According to TPSS, Li2VMoO4 (P-1) has a density of states within about 0.4 eV of the Fermi level of 0.405 states/eV per atom.

At the PBE+D3 level, beta-gold monoselenide (C2/m) shows a density of states within about 0.4 eV of the Fermi level of 0.188 states/eV per atom.

At the PBEsol level, CdTiH3F3 (Pmmm) shows a density of states within about 0.4 eV of the Fermi level of 0.136 states/eV per atom, a spin polarisation near the Fermi level of 50.87 % and a largest spin moment on one atom of 0.363 μB.

According to PBEsol, the neutral point defect V_Al in A15 Mo3Al (Pm-3n) (32 atoms per supercell) (remark: doubtful: the average over energy may be far from the value at the Fermi level itself, and can even change the other way) has a density of states within about 0.4 eV of the Fermi level of 0.455 states/eV per atom.

According to r²SCAN+SOC, ScInGa2Se6 (P-3m1) has a density of states within about 0.4 eV of the Fermi level of 0.306 states/eV per atom.

According to SCAN, scandium trialuminide (ScAl3) (P4/mmm) (biaxially strained by -1.5% in the (001) plane) has a density of states within about 0.4 eV of the Fermi level of 0.299 states/eV per atom.

At the PBE level, a neutral C-on-N antisite in Hf3CN2 (P-3m1) (under +0.8% of biaxial strain in the (0001) plane ({111} on the underlying cubic axes), 24-atom cell) shows a density of states within about 0.4 eV of the Fermi level of 0.255 states/eV per atom.

At the PBEsol level, the point defect Pb_Zr in ordered Hf1.5Zr0.5MoN3 (R3) (1/4 substitution) shows a density of states within about 0.4 eV of the Fermi level of 0.383 states/eV per atom.